- Cd2Zn2S3Se (Amm2), neutral Se vacancy, 32-atom cell, from the pure elements: SevenNet-0 (machine-learned potential) defect formation enthalpy ΔHf 2.47 eV
- tetragonal LaPdZnGe₂ (I4̄m2), neutral missing Ge atom (v_Ge), 25-atom cell, from the pure elements: MACE-MPA-0 (machine-learned potential) defect formation enthalpy ΔHf 1.18 eV
- orthorhombic Cs₂Pd₂CoS₄ (Fmmm), neutral O at an interstitial site (Oᵢ), 36-atom cell, from the pure elements: DFT-PBEsol defect formation enthalpy ΔHf -1.38 eV
- monoclinic In₂AlP₃ (Pm), neutral P self-interstitial (Pᵢ), 24-atom cell, from the pure elements: DFT-r2SCAN defect formation enthalpy ΔHf 3.05 eV
- tetragonal CrRh₈ (I4/mmm), neutral missing Rh atom (v_Rh) (next to 2 Cr and 10 Rh), 27-atom cell, Rh-rich: DFT (LDA) (remark: doubtful: it includes the strain energy of another functional's geometry) defect formation enthalpy ΔHf 2.88 eV
- monoclinic HfTiSe₃Te (Pm), neutral missing Se atom (v_Se) (site 2 of 3), 24-atom cell, from the pure elements: optB88-vdW (remark: doubtful: it includes the strain energy of another functional's geometry) defect formation enthalpy ΔHf 2.91 eV
- monoclinic In₂Sn₃S₇ (P2₁/m), neutral missing S atom (v_S) (site 6 of 7), 48-atom cell, from the pure elements: DFT-PBEsol defect formation enthalpy ΔHf 1.56 eV
- tetragonal V₅RuSi₂ (P4̄m2), neutral missing Ru atom (Va_Ru), 32-atom cell, from the pure elements: DFT-r2SCAN defect formation enthalpy ΔHf 3.90 eV
- Ga3S4 (I41/amd), neutral S vacancy, 28-atom cell, S-rich: DFT-r2SCAN (remark: doubtful: it includes the strain energy of another functional's geometry) defect formation enthalpy ΔHf 1.60 eV
- monoclinic Mn₂Fe₃Co₄Ni₃ (Cm), neutral missing Co atom (v_Co) (next to 5 Co, 4 Mn and 3 Ni), 36-atom cell, from the pure elements: PET-OMat-S (machine-learned potential) defect formation enthalpy ΔHf 1.72 eV
- rhombohedral Ge₆SiC (R3m), neutral missing Ge atom (v_Ge) (site 1 of 6), 32-atom cell, from the pure elements: SOGGA11 (remark: doubtful: it includes the strain energy of another functional's geometry) defect formation enthalpy ΔHf 1.88 eV
- orthorhombic La₅PdCu₂ (Fmmm), neutral Cu antisite on the Pd site (Cu_Pd), 32-atom cell, from the pure elements: DFT-HSE06 (remark: doubtful: it includes the strain energy of another functional's geometry) defect formation enthalpy ΔHf 1.59 eV
- tetragonal Y₃Sc₄InN₈ (P4̄m2), neutral missing N atom (v_N) (site 4 of 4), 32-atom cell, from the pure elements: DFT-PBEsol defect formation enthalpy ΔHf 2.62 eV
- trigonal PtNiCu₂Al₆ (P3m1), neutral missing Al atom (v_Al) (site 3 of 6), 30-atom cell, from the pure elements: MS1 (remark: doubtful: it includes the strain energy of another functional's geometry) defect formation enthalpy ΔHf 1.81 eV
- cubic ZrVMn₄ (F4̄3m), neutral vanadium antisite on the Zr site, 24-atom cell, from the pure elements: MS-PBEl (remark: doubtful: it includes the strain energy of another functional's geometry) defect formation enthalpy ΔHf 0.88 eV
- InGaPAs (P-4m2), neutral As-on-P antisite (next to 4 Ga), 32-atom cell, from the pure elements: DFT-r2SCAN defect formation enthalpy ΔHf 0.02 eV
- orthorhombic V₅Au (Cmmm), neutral missing Au atom (Va_Au), 24-atom cell, Au-rich: DFT-r2SCAN defect formation enthalpy ΔHf 2.53 eV
- hexagonal TiVZn₆ (P6̄m2), neutral missing Zn atom (Va_Zn) (site 2 of 2), 24-atom cell, from the pure elements: PET-OMat-S (machine-learned potential) defect formation enthalpy ΔHf 1.30 eV
- trigonal potassium hexachloroniobate(IV) (P3̄m1), neutral H at an interstitial site (Hᵢ), 27-atom cell, from the pure elements: PET-MAD-S 1.6 (machine-learned potential) (remark: doubtful: it includes the strain energy of another functional's geometry) defect formation enthalpy ΔHf 0.62 eV
- monoclinic Ir₆CoNi (C2/m), neutral missing Ir atom (v_Ir) (next to 2 Co, 8 Ir and 2 Ni), 32-atom cell, from the pure elements: MACE-MPA-0 (machine-learned potential) defect formation enthalpy ΔHf 2.11 eV
- monoclinic SrMg₈Zn₄ (C2/m), neutral missing Mg atom (v_Mg) (12-fold site), 26-atom cell, from the pure elements: PET-OMAD-S (machine-learned potential) defect formation enthalpy ΔHf 0.89 eV
- orthorhombic manganous fluoride (Pbcn), neutral H at an interstitial site (Hᵢ), 24-atom cell, F-rich: DFT-PBEsol defect formation enthalpy ΔHf 1.66 eV
- orthorhombic La₅Rh₂Ge (Fmmm), neutral La antisite on the Rh site (La_Rh), 32-atom cell, from the pure elements: optB86b-vdW (remark: doubtful: it includes the strain energy of another functional's geometry) defect formation enthalpy ΔHf 2.71 eV
- tetragonal Au₄Ag₃Al (P4/mmm), neutral missing Au atom (v_Au) (13-fold site), 32-atom cell, from the pure elements: r²SCAN+D4 defect formation enthalpy ΔHf 0.81 eV
- monoclinic In₆P₅As (Pm), neutral missing P atom (v_P) (site 5 of 5), 24-atom cell, from the pure elements: DFT-PBEsol defect formation enthalpy ΔHf 2.34 eV
- monoclinic PtGeS₂Se (C2/m), neutral Ge antisite on the Se site (Ge_Se), 30-atom cell, from the pure elements: DFT-HSE06 (remark: doubtful: it includes the strain energy of another functional's geometry) defect formation enthalpy ΔHf 1.82 eV
- Hf5NiSb3 (P63/mcm), neutral Ni vacancy, 36-atom cell, from the pure elements: DFT-PBEsol defect formation enthalpy ΔHf 1.22 eV
- tetragonal Cu₅AlP (P4/mmm), neutral missing Cu atom (v_Cu) (12-fold site), 28-atom cell, from the pure elements: DFT-PBEsol defect formation enthalpy ΔHf 0.83 eV
- hexagonal Zr₁₀Ga₃Bi₃ (P6̄2m), neutral missing Zr atom (v_Zr) (next to 2 Bi, 3 Ga and 10 Zr), 32-atom cell, from the pure elements: DFT-HSE06 (remark: doubtful: it includes the strain energy of another functional's geometry) defect formation enthalpy ΔHf 3.33 eV
- monoclinic In₂Al₃BAs₆ (Cm), neutral missing Al atom (v_Al) (site 1 of 3), 36-atom cell, from the pure elements: SevenNet-l3i5+D3(BJ) (machine-learned potential) defect formation enthalpy ΔHf 2.01 eV
- trigonal CdHgZnSe₃ (P3m1), neutral missing Hg atom (v_Hg) (site 1 of 2), 36-atom cell, from the pure elements: DFT (LDA) defect formation enthalpy ΔHf 1.94 eV
- FeCoNiB3 (Cm), neutral B vacancy (site 4 of 6), 36-atom cell, from the pure elements: DFT-r2SCAN (remark: doubtful) defect formation enthalpy ΔHf 1.06 eV